DFT results

SrIrAl11 in C2/m
functional: r2SCAN
magnitude of the Ir quadrupole coupling constant: 49.0 MHz
frequency of the uppermost Ir NQR line: 24.5 MHz

SnHPO4 in P21/c, Cl on O's site, site 4e at 0.49 0.08 0.77, in equilibrium with the phases into which the crystal would decompose
functional: r2SCAN+rVV10 with HSE06 band edges
formation energy at the VBM for charge state +1: -0.63 eV

tetragonal LaPd8Au4 in I4/mmm
functional: r2SCAN
magnitude of the Au quadrupole coupling constant: 160 MHz
frequency of the uppermost Au NQR line: 86.7 MHz

hexagonal Co6AgP4 in P-6m2
functional: r2SCAN + spin-orbit coupling
anisotropy constant K: -0.016 MJ/m³
MCA energy: -0.0041 meV per magnetic atom

tetragonal Ir2InGa2 in I4/mmm
functional: r2SCAN
EFG tensor eigenvalue V_zz for Ir: -36.0 ×10²¹ V/m²
asymmetry parameter of the electric field gradient at Ir: 0.00
magnitude of the Ir quadrupole coupling constant: 710 MHz
frequency of the uppermost Ir NQR line: 355 MHz

cubic lanthanum sesquioxide, oxygen self-interstitial, growth conditions giving the lowest defect formation energy
functional: r2SCAN with HSE06 band edges
formation energy at the VBM for charge state +2: 0.90 eV

triclinic CuGaI3Br in P1
functional: r2SCAN+rVV10
rms atomic displacement of copper per Cartesian direction at 0 K: 0.059 Å
rms atomic displacement of gallium per Cartesian direction at 0 K: 0.048 Å
rms atomic displacement of iodine per Cartesian direction at 0 K: 0.048 Å
rms atomic displacement of bromine per Cartesian direction at 0 K: 0.054 Å

monoclinic Cu2CdSnSe3S in Cm
functional: r2SCAN
square root of the a-axis mean-square displacement of S at 298 K: 0.104 Å
rms displacement of S along the b axis at 298 K: 0.112 Å
√⟨u_c²⟩ of S at 298 K: 0.101 Å

scheelite-type potassium tetraoxotechnetate(VII), at 300 kelvin
functional: r2SCAN
phonon thermal conductivity in the a direction inside one 100 nm grain: 0.96 W/m·K
b-axis κ_ph within one 100 nm crystallite: 0.96 W/m·K
c-axis κ_ph within one 100 nm crystallite: 0.91 W/m·K

rhombohedral ThOsH6 in R-3m
functional: r2SCAN
magnitude of the Os quadrupole coupling constant: 52.1 MHz
frequency of the uppermost Os NQR line: 26.0 MHz

tetragonal Ru2PdPt9 in P4/mmm
functional: r2SCAN + spin-orbit coupling
m_L(Ru) with spins along the a direction: 0.097 μ_B
local orbital moment on Ru for spin quantisation along the c axis: 0.094 μ_B

orthorhombic Ag3(PF6)F2 in C222
functional: r2SCAN + spin-orbit coupling
remark: The holes are so heavy that they may hop rather than move in bands, which the calculation assumes
Seebeck coefficient S of the undoped material at 900 K: -952 μV/K